Simulation summary

DD-PBE0 on HSE06 geometries gives an interstitial Rh atom (Rh_i) in β-silicon nitride (charge +2, spin 1/2, about Ci symmetry, nucleus: Si with 4 N at 1.70 to 1.78 Å, 2.84 Å from the atom with the most spin, mean of 2 alike) (remark: the isotropic part lacks core polarization) an isotropic ²⁹Si hyperfine parameter A_iso of 2.95 MHz and an anisotropic ²⁹Si hyperfine constant b (A∥ = a + 2b) of -0.56 MHz.